Computed values

According to DFT (r2SCAN), a neutral Tl vacancy in NaTlCdTe2 (C2/m) (30-atom cell) has an average nearest-neighbor outward relaxation at the defect site of -0.071 Å and a largest host-atom relaxation distance of 0.257 Å.
At the DFT (r2SCAN) level, a neutral arsenic-on-antimony antisite (As_Sb) in In4PAsSb2 (I-42m) (32-atom cell) shows an average nearest-neighbor outward relaxation at the defect site of -0.130 Å and a largest host-atom relaxation distance of 0.131 Å.
At the DFT (r2SCAN) level, a neutral germanium monovacancy (V_Ge) (site 5 of 9) in SnGe9Si2 (Cm) (36-atom cell) shows an average nearest-neighbor outward relaxation at the defect site of -0.161 Å and a largest host-atom relaxation distance of 0.264 Å.
According to DFT (r2SCAN), a neutral Ir-on-Ni antisite in IrNiSi (P4/nmm) (24-atom cell) has an average nearest-neighbor outward relaxation at the defect site of 0.051 Å and a largest host-atom relaxation distance of 0.079 Å.
At the DFT-PBEsol level, a neutral cobalt monovacancy (V_Co) (next to 10 Co and 2 Cr) in intermetallic CrCo7 (Fm-3m) (32-atom cell) (remark: doubtful) shows an average nearest-neighbor outward relaxation at the defect site of -0.037 Å and a largest host-atom relaxation distance of 0.075 Å.
At the DFT (r2SCAN) level, a neutral nickel monovacancy (V_Ni) (site 1 of 4) in intermetallic ZrNi8Zn3 (P3m1) (36-atom cell) shows an average nearest-neighbor outward relaxation at the defect site of -0.049 Å and a largest host-atom relaxation distance of 0.105 Å.
At the DFT (r2SCAN) level, a neutral Ca vacancy in CaLaPd2As2 (P-3m1) (24-atom cell) shows an average nearest-neighbor outward relaxation at the defect site of -0.018 Å and a largest host-atom relaxation distance of 0.065 Å.
At the DFT (r2SCAN) level, a neutral phosphorus-on-aluminum antisite (P_Al) (site 2 of 2) in InAl4P2As3 (I-4m2) (30-atom cell) shows an average nearest-neighbor outward relaxation at the defect site of 0.053 Å and a largest host-atom relaxation distance of 0.121 Å.
According to DFT-PBEsol, a neutral silver-on-platinum antisite (Ag_Pt) in intermetallic Pt2AgSn4 (R-3m) (28-atom cell) has an average nearest-neighbor outward relaxation at the defect site of 0.052 Å and a largest host-atom relaxation distance of 0.096 Å.
At the DFT (r2SCAN) level, a neutral calcium-on-chromium antisite (Ca_Cr) in CaCrP2O7 (P-1) (44-atom cell) (remark: not the ground state) shows an average nearest-neighbor outward relaxation at the defect site of 0.210 Å and a largest host-atom relaxation distance of 0.337 Å.
At the DFT (r2SCAN) level, a neutral phosphorus monovacancy (V_P) (4-fold site) in La2Ir2Pt2P3 (lanthanum iridium platinum phosphide) (I-4m2) (36-atom cell) shows an average nearest-neighbor outward relaxation at the defect site of -0.059 Å and a largest host-atom relaxation distance of 0.131 Å.
At the DFT (r2SCAN) level, a neutral aluminum-on-gallium antisite (Al_Ga) in intermetallic PtGaAl4 (Fddd) (24-atom cell) shows an average nearest-neighbor outward relaxation at the defect site of 0.019 Å and a largest host-atom relaxation distance of 0.020 Å.
At the DFT (r2SCAN) level, a neutral yttrium monovacancy (V_Y) (next to 1 Sn and 5 Te) in Y5SnTe4 (yttrium tin telluride) (I4/m) (30-atom cell) shows an average nearest-neighbor outward relaxation at the defect site of -0.035 Å and a largest host-atom relaxation distance of 0.075 Å.
According to r2SCAN+rVV10, a neutral germanium-on-tellurium antisite (Ge_Te) (site 4 of 4) in Sn2Ge3SeTe4 (Cm) (30-atom cell) has an average nearest-neighbor outward relaxation at the defect site of -0.291 Å and a largest host-atom relaxation distance of 0.305 Å.
At the DFT (r2SCAN) level, a neutral palladium monovacancy (V_Pd) (site 2 of 3) in La2Pd4Sb3As (P-4m2) (30-atom cell) shows an average nearest-neighbor outward relaxation at the defect site of -0.071 Å and a largest host-atom relaxation distance of 0.071 Å.
According to DFT (r2SCAN), a neutral gallium monovacancy (V_Ga) (site 2 of 8) in ordered GaP0.875As0.125 (P3m1) (48-atom cell) has an average nearest-neighbor outward relaxation at the defect site of -0.142 Å and a largest host-atom relaxation distance of 0.152 Å.